DFT results

## SnPt3S8 (space group C2/m)
rev-vdW-DF2 results
remark: doubtful: the reference from which the result counts may be unsound
heat of formation: -0.5 eV per atom

## elpasolite Cs2NaSmCl6
DFT-r2SCAN results
heat of formation: -2.3 eV per atom

## WRe2S6 (space group P-6m2)
BEEF-vdW results
heat of formation: -0.5 eV per atom

## LaMn2In2B (space group P4/mmm)
DFT (LDA) results
remark: doubtful: it includes the strain energy of another functional's geometry
heat of formation: 0.0 eV per atom

## Pd5NiGe4 (space group Pm)
BEEF-vdW results
remark: doubtful: it includes the strain energy of another functional's geometry
heat of formation: -0.3 eV per atom

## HfTa2Te6 (space group C2/m)
vdW-DF2 results
remark: doubtful: it includes the strain energy of another functional's geometry
heat of formation: -0.3 eV per atom

## HfVPt2Se8 (space group P2/m), spin-polarized, FM
HSE06+D3(BJ) results
remark: doubtful: it includes the strain energy of another functional's geometry
heat of formation: -0.7 eV per atom

## Y3CoAl3Si2 (space group P-62m)
N12 results
heat of formation: -0.9 eV per atom